Compound; Space group; Functional; Rms displacement along one axis at 0 K (Lu) [Å]; Rms displacement along one axis at 0 K (Zr) [Å]; Rms displacement along one axis at 0 K (O) [Å]
triclinic lutetium zirconium oxide Lu4Zr3O12; P1, #1; r2SCAN meta-GGA; 0.029; 0.033; 0.054